{"formula": "ordered W0.8Mo0.2GeSi", "sg": "Cm", "xc": "r2SCAN+SOC", "D(E) averaged from about 0.4 eV below to about 0.4 eV above EF [states/eV per atom]": 0.153}
{"formula": "IrO5W", "sg": "Amm2", "case": "Cl substitutional on O (next to 2 Ir and 1 W), 1 out of 20", "xc": "HSE06", "D(E) averaged from about 0.4 eV below to about 0.4 eV above EF [states/eV per atom]": 0.152}
{"formula": "LaN3TaZr", "sg": "P21/m", "case": "neutral La vacancy, calculated in a cell of 24 atoms", "xc": "vdW-DF-cx", "D(E) averaged from about 0.4 eV below to about 0.4 eV above EF [states/eV per atom]": 0.354}
{"formula": "Ag4In8Sr", "sg": "C2/m", "case": "neutral In vacancy (14-fold site), calculated in a cell of 26 atoms", "xc": "PBEsol", "D(E) averaged from about 0.4 eV below to about 0.4 eV above EF [states/eV per atom]": 0.344}
{"formula": "Pd6SeS", "sg": "Amm2", "xc": "SOGGA", "D(E) averaged from about 0.4 eV below to about 0.4 eV above EF [states/eV per atom]": 0.582}
{"formula": "Mo4Nb3Ti", "sg": "Pmmm", "case": "Hf substitutional on Nb (site 1 of 2), x_Hf = 16.7%", "xc": "HSE06", "remark": "doubtful", "D(E) averaged from about 0.4 eV below to about 0.4 eV above EF [states/eV per atom]": 0.844}
{"formula": "In2IrSr", "sg": "Cmcm", "case": "Ba substitutional on Sr, 1 out of 8", "xc": "HSE06", "D(E) averaged from about 0.4 eV below to about 0.4 eV above EF [states/eV per atom]": 0.402}
{"formula": "CuNb2Ti", "sg": "P4mm", "xc": "BEEF-vdW", "D(E) averaged from about 0.4 eV below to about 0.4 eV above EF [states/eV per atom]": 1.041}
{"formula": "CSi6", "sg": "R3m", "case": "neutral native Si interstitial, calculated in a cell of 42 atoms", "xc": "PBEsol", "D(E) averaged from about 0.4 eV below to about 0.4 eV above EF [states/eV per atom]": 0.168}
{"formula": "Cu9La2Mn3P7", "sg": "P-6", "xc": "PBEsol", "remark": "not the ground state", "D(E) averaged from about 0.4 eV below to about 0.4 eV above EF [states/eV per atom]": 0.429, "spin polarization around the Fermi energy [%]": -8.40, "max. atomic spin moment ms [Bohr magnetons]": 3.062}
{"formula": "Co3SiTa2", "sg": "P63/mmc", "xc": "r2SCAN+rVV10", "D(E) averaged from about 0.4 eV below to about 0.4 eV above EF [states/eV per atom]": 0.928}
{"formula": "O5Sc6", "sg": "C2/m", "case": "neutral Sc vacancy (site 1 of 2), calculated in a cell of 33 atoms", "xc": "r2SCAN", "D(E) averaged from about 0.4 eV below to about 0.4 eV above EF [states/eV per atom]": 0.452}
{"formula": "Al3Ca3Ge2Pd", "sg": "P31m", "case": "As substitutional on Ge, 1 out of 6", "xc": "SG4", "D(E) averaged from about 0.4 eV below to about 0.4 eV above EF [states/eV per atom]": 0.317}
{"formula": "Ti15Te10Br2", "sg": "Cm", "case": "close pair", "xc": "r2SCAN+SOC", "D(E) averaged from about 0.4 eV below to about 0.4 eV above EF [states/eV per atom]": 0.757}
{"formula": "Al2LaSiZn", "sg": "I4mm", "case": "neutral Si-on-Zn antisite defect, calculated in a cell of 25 atoms", "xc": "PBEsol", "D(E) averaged from about 0.4 eV below to about 0.4 eV above EF [states/eV per atom]": 0.426}
{"formula": "NbPd14Zn", "sg": "P4/mmm", "case": "In substituting for Pd (site 1 of 5), 1 in 28", "xc": "HISS", "D(E) averaged from about 0.4 eV below to about 0.4 eV above EF [states/eV per atom]": 0.506}
{"formula": "Fe4NbRh", "sg": "F-43m", "case": "Hf substitutional on Nb, 1 out of 4", "xc": "PBEsol", "D(E) averaged from about 0.4 eV below to about 0.4 eV above EF [states/eV per atom]": 1.171, "spin polarization around the Fermi energy [%]": -5.64, "total spin moment ms of the cell [Bohr magnetons]": 27.49, "max. atomic spin moment ms [Bohr magnetons]": 1.754}
{"formula": "CaCuO2", "sg": "P4/mmm", "case": "Ni substituting for Cu, 1 in 8", "xc": "r2SCAN+rVV10", "remark": "doubtful: the cells may be in different spin or electronic states, so their differences needn't come from the stated change", "D(E) averaged from about 0.4 eV below to about 0.4 eV above EF [states/eV per atom]": 0.161}
{"formula": "Hg2CuTi-type CoGeMn2", "case": "In substitutional on Ge, 1 out of 8", "xc": "PBEsol", "remark": "doubtful", "D(E) averaged from about 0.4 eV below to about 0.4 eV above EF [states/eV per atom]": 0.764, "spin polarization around the Fermi energy [%]": 58.93, "total spin moment ms of the cell [Bohr magnetons]": 23.01, "max. atomic spin moment ms [Bohr magnetons]": 2.731}
{"formula": "Ca2Nb3O8", "sg": "C2/m", "case": "neutral Ca vacancy, calculated in a cell of 26 atoms", "xc": "HSE06", "D(E) averaged from about 0.4 eV below to about 0.4 eV above EF [states/eV per atom]": 0.002}
{"formula": "Li2N2U", "sg": "P-3m1", "case": "P substitutional on N, 1 out of 18", "xc": "HSE06", "D(E) averaged from about 0.4 eV below to about 0.4 eV above EF [states/eV per atom]": 0.013, "total spin moment ms of the cell [Bohr magnetons]": 18, "max. atomic spin moment ms [Bohr magnetons]": 1.606}
{"formula": "YSb4Te7", "sg": "P-3m1", "case": "neutral Te vacancy (site 1 of 4), 36-atom cell", "xc": "optB88-vdW", "D(E) averaged from about 0.4 eV below to about 0.4 eV above EF [states/eV per atom]": 0.319}
{"formula": "V2Co2Zn", "sg": "P4/mbm", "case": "neutral V-on-Zn antisite, 30-atom cell", "xc": "r2SCAN", "D(E) averaged from about 0.4 eV below to about 0.4 eV above EF [states/eV per atom]": 0.741, "spin polarization around the Fermi energy [%]": 8.03, "total spin moment ms of the cell [Bohr magnetons]": 4.827, "max. atomic spin moment ms [Bohr magnetons]": 2.048}
{"formula": "Al3Ni5", "sg": "Cmmm", "case": "As substitutional on Al (next to 4 Al and 8 Ni), 1 out of 12", "xc": "optB88-vdW", "D(E) averaged from about 0.4 eV below to about 0.4 eV above EF [states/eV per atom]": 0.491}
{"formula": "CaCoGe2Pd", "sg": "I-4m2", "case": "neutral Pd vacancy, calculated in a cell of 25 atoms", "xc": "HSE06", "D(E) averaged from about 0.4 eV below to about 0.4 eV above EF [states/eV per atom]": 0.339, "spin polarization around the Fermi energy [%]": 7.13, "total spin moment ms of the cell [Bohr magnetons]": 7.944, "max. atomic spin moment ms [Bohr magnetons]": 1.870}
{"formula": "Au6Pd5", "sg": "C2/m", "xc": "HSE12", "D(E) averaged from about 0.4 eV below to about 0.4 eV above EF [states/eV per atom]": 0.326}
{"formula": "NTi3Zr", "sg": "Pm-3m", "case": "neutral Ti vacancy, calculated in a cell of 40 atoms", "xc": "HSE06", "D(E) averaged from about 0.4 eV below to about 0.4 eV above EF [states/eV per atom]": 0.708}
{"formula": "CaCu6Mg6", "sg": "C2/m", "case": "neutral Cu vacancy (site 2 of 2), calculated in a cell of 26 atoms", "xc": "r2SCAN", "D(E) averaged from about 0.4 eV below to about 0.4 eV above EF [states/eV per atom]": 0.409}
{"formula": "AlPt4Si3Sr2", "sg": "C222", "xc": "BEEF-vdW", "D(E) averaged from about 0.4 eV below to about 0.4 eV above EF [states/eV per atom]": 0.537}
{"formula": "alpha-iron(II) molybdate", "case": "Bi substitutional on Fe (site 1 of 2), 1 out of 4", "xc": "PBEsol", "D(E) averaged from about 0.4 eV below to about 0.4 eV above EF [states/eV per atom]": 0.397, "spin polarization around the Fermi energy [%]": -89.97, "total spin moment ms of the cell [Bohr magnetons]": 11, "max. atomic spin moment ms [Bohr magnetons]": 3.436}
{"formula": "Bi2Hf6Si", "sg": "P31m", "case": "neutral Bi vacancy, calculated in a cell of 27 atoms", "xc": "vdW-DF-C09", "D(E) averaged from about 0.4 eV below to about 0.4 eV above EF [states/eV per atom]": 0.615}
{"formula": "BiLaPd6", "sg": "P4/mmm", "case": "Au substitutional on Pd (next to 4 La and 8 Pd), 1 out of 24", "xc": "r2SCAN", "D(E) averaged from about 0.4 eV below to about 0.4 eV above EF [states/eV per atom]": 0.352}